Compound & Symmetry & Method & Result \\
\hline
Ru$_6$CN$_2$ & No. 149 & DFT (LDA) & mean atomic volume 11.0 Å³ per atom \\
W-Mo-Co compound WMoCo$_6$ & No. 187 & PET-OMat-S (machine-learned potential) & bulk modulus B$_0$ 242 GPa \\